DFT results

| Formula | Symmetry | System | Method | Remark | ΔH_f [eV/atom] | experimental value |
|---|---|---|---|---|---|---|
| K4NaAt5 | R-3m | - | DFT (PBEsol) | - | -1.38 | - |
| Cu₂AgNi | I4/mmm | - | DFT (LDA) | doubtful: it includes the strain energy of another functional's geometry | 0.13 | - |
| CdSiSb2 | I-42d | - | DFT (r2SCAN) | - | 0.02 | - |
| CdMgSSe | Pm | - | mBEEF | doubtful: it includes the strain energy of another functional's geometry | -1.12 | - |
| Ru₃Nb₃GeSi₂ | P6̄2m | - | AM05 | doubtful: it includes the strain energy of another functional's geometry | -0.60 | - |
| Ga₄In₈Sb₅P₇ | C2 | - | DFT (LDA) | doubtful: it includes the strain energy of another functional's geometry | -0.15 | - |
| Hf2PdNi3Al2 | P3m1 | - | DFT (PBEsol) | - | -0.69 | - |
| SnRaLi₂Se₄ | I4̄2m | - | MS-PBEl | - | -1.20 | - |
| Sn₂RhLa | Cmcm | - | r2SCAN+D3(BJ)-ATM | - | -0.86 | - |
| Ag₃Te₂ | P4̄2₁m | - | PET-OMAD-S (machine-learned potential) | - | 0.01 | - |
| Ca2CdI6 | C2/m | sheet, 1 layer | r2SCAN+D3(BJ)-ATM | - | -1.66 | - |
| Sn₃RuSr | I4mm | - | optB86b-vdW | doubtful: it includes the strain energy of another functional's geometry | -0.37 | - |
| MgAs₄ | P2₁/c | - | DFT (PBEsol) | - | -0.19 | MgAs4 (P41212): formation enthalpy = -126 kJ/mol, or -0.261 eV/atom (298 K) |
| In₈Au₃Cu | P422 | - | PET-MAD-S 1.6 (machine-learned potential) | - | -0.12 | - |
| WC-type HfS | - | - | hybrid DFT (HSE06) | doubtful: it includes the strain energy of another functional's geometry | -1.68 | - |
| Al₂O₃ | C2/c | - | MACE-MPA-0 (machine-learned potential) | - | -3.07 | Al2O3 (phase not stated): formation enthalpy = -400 kcal/mol (approximate value) |